{"compound": "K2P2SO5", "space_group": "Imm2", "method": "SevenNet-l3i5 (machine-learned potential)", "remark": "without LO-TO splitting", "top optical phonon [cm-1]": 1182}